DFT results

Compound, Case, Method, Remark, "Transition-state energy relative to that on the clean surface, both referenced to the gas phase [eV]"
the reaction HCOOH* → CHOH* + O* on Ru(10-15) precovered with 2.2 tmm per nm², "1.35 nm² cell, tmm: trimethylenemethane", r²SCAN+rVV10//rev-vdW-DF2, the same calculation in rev-vdW-DF2 missed its lab check on clean surfaces' barriers; the layer has a lower arrangement that the search missed; counts from the reactant's rearranged layer; the search may have missed a lower arrangement of the layer, 0.08